First-principles data

* HfTaSe4 [P2/m], sheet, 2 layers: PBE+D3(BJ) energy of cleavage 0.6 J m⁻²
* NbHfS4 [No. 10], ultrathin sheet, 2 ML: PBE+D3(BJ) energy of cleavage 0.5 J m⁻²
* Pt2SSe3 [P2/m], sheet, 1 layer: rev-vdW-DF2 energy of cleavage 0.4 J m⁻²
* CdI2-type tin diselenide, ultrathin sheet, 3 ML: PBE+D3(BJ) energy of cleavage 0.4 J m⁻²
* MoWSe3Te [No. 12], ultrathin sheet, 1-layer slab: SevenNet-l3i5+D3(BJ) (machine-learned potential) energy of cleavage 0.6 J m⁻²
* Mo3SSe5 [No. 8], ultrathin sheet, 3 ML: optB88-vdW (remark: doubtful: it includes the strain energy of another functional's geometry) energy of cleavage 0.4 J m⁻²
* CdCl2-type cadmium bromide [No. 166], ultrathin sheet, 3 ML: PBE+D3(BJ) energy of cleavage 0.2 J m⁻²
* HfSSe [No. 156], ultrathin sheet, 3 ML: LDA energy of cleavage 0.3 J m⁻²
* TaZrHfSe6 [No. 149], ultrathin sheet, 2 ML: PBE+D3(BJ) energy of cleavage 0.5 J m⁻²
* MoWS2Se2 [No. 8], ultrathin sheet, 3 ML: PBE+D3(BJ) energy of cleavage 0.6 J m⁻²
* α-GeSe [Pnma], sheet, 4 layers: LDA (remark: doubtful) energy of cleavage 0.4 J m⁻²
* VPtSe2Te2 [Cm], sheet, 1 layer: PBE+D3(BJ) energy of cleavage 0.6 J m⁻²
* WSSe [No. 164], ultrathin sheet, 2 ML: MACE-MPA-0+D3(BJ) (machine-learned potential) energy of cleavage 0.5 J m⁻²
* ReVS3Te [Pmn21], sheet, 2 layers: MACE-MPA-0+D3(BJ) (machine-learned potential) energy of cleavage 0.6 J m⁻²
* MoSnS2Se2 [No. 8], ultrathin sheet, 2 ML: PBE+D3(BJ) energy of cleavage 0.5 J m⁻²
* BiSbSe2I2 [No. 11], ultrathin sheet, 2 ML: PET-OMat-S+D3(BJ) (machine-learned potential) energy of cleavage 0.4 J m⁻²
* silicon disulfide [No. 14], ultrathin sheet, 1-layer slab: r²SCAN+rVV10 energy of cleavage 0.2 J m⁻²
* Al2SeS [No. 160], ultrathin sheet, 2 ML: CHGNet 0.3.0+D3(BJ) (machine-learned potential) energy of cleavage 0.6 J m⁻²
* MoSSe [No. 164], ultrathin sheet, 3 ML: PBE+D3(BJ) energy of cleavage 0.5 J m⁻²
* WSeTe [R3m], sheet, 2 layers: r²SCAN+D3(BJ) energy of cleavage 0.5 J m⁻²
* ScSbSTe2 [No. 160], ultrathin sheet, 2 ML: LDA (VWN) (remark: doubtful: it includes the strain energy of another functional's geometry) energy of cleavage 0.6 J m⁻²
* SnSSe [No. 156], ultrathin sheet, 3 ML: PBE+D3 energy of cleavage 0.3 J m⁻²
* antimony oxysulfide [No. 12], ultrathin sheet, 2 ML: r²SCAN+D3(BJ) energy of cleavage 0.4 J m⁻²
* 1T-HfSe2 [P-3m1], sheet, 4 layers: PBE+D3(BJ) energy of cleavage 0.5 J m⁻²
* Ge2SSe [No. 11], ultrathin sheet, 1-layer slab: LDA energy of cleavage 0.5 J m⁻²
* BiLaO2I2 [No. 99], ultrathin sheet, 1-layer slab: PBE+D3(BJ) energy of cleavage 0.3 J m⁻²
* Bi2Te3-type indium(III) telluride, ultrathin sheet, 2 ML: PBE+D3(BJ) energy of cleavage 0.5 J m⁻²
* Ge2CO2 [No. 119], ultrathin sheet, 3 ML: r²SCAN+D3(BJ) energy of cleavage 0.5 J m⁻²
* boron nitride [No. 187], ultrathin sheet, 1-layer slab: rev-vdW-DF2 energy of cleavage 0.4 J m⁻²
* W2SeTe3 [Pm], sheet, 1 layer: optB88-vdW energy of cleavage 0.5 J m⁻²
* HfSTe [No. 156], ultrathin sheet, 4 ML: PBE+D3(BJ) energy of cleavage 0.5 J m⁻²
* alpha-PbO [P4/nmm], sheet, 3 layers: rev-vdW-DF2 energy of cleavage 0.3 J m⁻²